Calculated properties

Compound; Symmetry; Case; Method; Remark; Result
BN; F-43m, No. 216; substitutional Mn on the B site at the (111) intrinsic stacking fault, charge -1; PBEsol on r2SCAN geometries; not checked against measurements; dopant segregation energy at the site closest to the fault plane, taken from the side of the polar fault with the lower dopant energy, negative values meaning segregation is favored -0.196 eV
otherwise H-covered Si(110); -; reaction Br* + H* → HBr(g) (recombinative desorption) at two bonded surface atoms (Ge-Br and Ge-H), 1.25 nm² cell; HSE06-D3(BJ)//r2SCAN+rVV10 with a ωB97M-V cluster correction; not checked against measurements; "reaction energy including product desorption 2.44 eV; reaction energy to the adsorbed products, before desorption 2.05 eV; desorption energy of the gaseous product 0.39 eV"
non-crystalline Ga₂O₃; -; O atom (bonded to 3 Ga at 1.87 to 1.95 Å) (the 2nd highest in coupling of 3 such), defect-free, quenched sample 1; r2SCAN with semicore states; "such values missed their lab check; a learned potential made the glass"; ¹⁷O quadrupolar coupling constant C_Q 6.28 MHz
monoclinic P21/c ZrO₂ with 3.12% anion-site N doping and 1.56% of O sites vacant for charge compensation; -; clamped to the polar phase's (001) plane at -2% biaxial strain, in its own lowest orientation, Zr32O61N2 cell; r2SCAN+rVV10; -; "mean Zr charge state from Bader partitioning, positive for electron loss 2.66 e; mean N charge state from Bader partitioning, positive for electron loss -1.71 e; mean O charge state from Bader partitioning, positive for electron loss -1.34 e"
SiCl₄/α-MoO₃(010) (clean surface); -; coverage 0.77 per nm², intact; r2SCAN+rVV10; -; "surface deformation energy 0.01 eV; deformation energy of the adsorbate 0.00 eV; ΔE_int of the deformed adsorbate and slab -0.35 eV; nonlocal dispersion component of E_ads -0.26 eV; ΔE_ZPE on adsorption 0.01 eV; highest harmonic vibrational frequency of the adsorbate 612 1/cm"
gas-phase conversion of AlF₃ to Al(SiCl₃)F₂ via silylation by SiHCl₃ with release of HF; -; -; PBE0-D3(BJ)//ωB97X-D3(BJ); not checked against measurements; reaction enthalpy ΔHr (298 K) 154.0 kJ/mol
H-elimination step cyclo[C(CH)CHCHCHCH]* → cyclo[C(C)CHCHCHCH]* + H* on an Ir(211) slab; -; -; rev-vdW-DF2; this method missed its lab check; ETS − EIS, with the adsorbed reactant as initial state 0.39 eV
beta-Si3N4; P63/m; Si on N's site, charge +2, spin 1/2, on the N site with 3 Si at a mean 1.73 Å, about C1 symmetry, nucleus: N with 3 Si at 1.70 to 1.76 Å, 2.76 Å from the atom with the most spin; HSE06; -; "nitrogen-14 hyperfine interaction tensor eigenvalue closest to zero 10.5 MHz; ¹⁴N principal hyperfine coupling constant (middle by magnitude) 10.7 MHz; largest-magnitude principal component of the nitrogen-14 hyperfine interaction 29.2 MHz; core spin-polarisation contribution to the ¹⁴N Fermi contact term -5.92 MHz"
unsupported 5-cation-layer (111) slab cleaved from ferroelectric o-ZrO₂ (Pca21); -; polar axis c, with 1 × (F⁻ added on the positive face and O replaced by F on the negative face) per 46 Å² cell; r2SCAN+rVV10; not checked against measurements; "average bond length of 4-fold coordinated O at the negative polar surface 2.19 Å; mean QTAIM charge of O coordinated by 4 cations at the negative-polarization surface -1.34 e"
α-quartz SiO2(0001) with 9.7 geminal silanols per nm²; -; etch step (*O)2SiF2 + Cl2(g) → (*O)SiClF2 + *OCl (Cl2 breaking the Si-O back bond), 1.44 nm² cell; HSE06-D3(BJ)//r2SCAN+rVV10; "r2SCAN+rVV10 missed its lab check on barriers; a lower path may exist"; "reaction barrier measured from the adsorbed initial state 3.03 eV; barrier height relative to the separated reactants 2.71 eV; overall barrier height (largest energy of any state relative to any preceding state) 3.03 eV"
the aqueous equilibrium [Cu(C2O4)(H2O)4] ⇌ [Cu(C2O4)(OH)(H2O)2]⁻ + H2O + H⁺; -; ligand, in any protonation state: oxalate; ωB97M-V/C-PCM//B3LYP-D4 with no outer waters and a literature proton hydration energy; the same calculation in ωB97M-V/SMD missed its lab check; negative base-10 logarithm of the acid dissociation constant at 25 °C 7.9
amorphous InGaZnO4 of low density (5.24 g/cm³); -; O atom (bonded to 1 In and 2 Ga at 1.81 to 2.20 Å), defect-free, quenched sample 4; r2SCAN; "such values missed their lab check; a learned potential made the glass"; "¹⁷O quadrupolar coupling constant C_Q 5.27 MHz; quadrupolar asymmetry parameter ηQ 0.51"